Calculated properties

[transition-state theory on optB88-vdW//r2SCAN+rVV10 (no better than guessing on published processes)] bare Cu(111) surface relative to amorphous SiO2 with 4.1 OH nm⁻², initial uptake of tetraisopropoxohafnium after the inhibitor acetylacetone (enol) (100 Pa; a full layer wherever it stays), gas-phase precursor at a pressure of 10 Pa (remark: r2SCAN+rVV10 missed its lab check on sticking probabilities; first steps on ideal surfaces, not a film's selectivity; one patch of a glass that a learned potential made; the slab has a lower form; this approach missed its lab check on selectivity): log10 of the uptake rate on Cu(111) over that on SiO2 (150 °C) = 0.0